Simulation summary

IrMo$_{3}$PtRu (space group Amm2), ε_[001] = -1.2%, uniaxial by DFT-r2SCAN => atomic volume 14.8 Å^3/atom
C$_{2}$PbSi$_{7}$ (space group Imm2) by DFT-HSE06 => ΔH$_{f}$ 0.38 eV per atom
O1-NiO2 (space group P-3m1), +1.6% uniaxial strain along [1-100], other dimensions held by PET-OMAD-S+D3(BJ) (machine-learned potential) => total energy per atom referenced to zero strain 2.513 meV atom⁻¹, uniaxial stress (tension positive) 5.128 GPa
MgCa2ZnO4 (space group Pmm2) by r²SCAN+D3(BJ) => ΔH$_{f}$ -2.59 eV per atom
PbCuO2 (space group Cmmm) by DFT-PBEsol => density of states N(E) averaged over approximately E$_{F}$ ± 0.2 eV 0.374 states/eV per atom
AsCs$_{2}$GeH (space group P2$_{1}$/m) by r²SCAN+rVV10 => conduction-band effective mass 0.24 m0
hcp Ni (space group P63/mmc), +3% uniaxial strain along [0001], other dimensions held by DFT (LDA) => magnetization M 0.60 μB per atom [lab value: unstrained Ni (fcc, Fm-3m): saturation moment per atom 0.604 μB (0 K)]
CaZnOS (space group P63mc) by DFT-PBEsol => atomic volume 17.0 Å^3/atom
SO$_{2}$ (sulphur dioxide) (space group Aea2), ε_[100] = +1.6%, uniaxial by DFT-r2SCAN => theoretical energy gap 3.15 eV
Ge$_{6}$Mn$_{6}$Zr (space group P6/mmm), ferromagnetic alignment by HISS (remark: doubtful) => spin polarization near the Fermi level -3.50 %
As$_{4}$BiLa$_{5}$ (space group I4/mmm), ε_[110] = -2%, uniaxial by DFT-PBEsol => atomic volume 29.4 Å^3/atom
Ni6CuAgAl4 (space group I4/mmm) by AM05 => density of states N(E) averaged over approximately E$_{F}$ ± 0.4 eV 0.487 states/eV per atom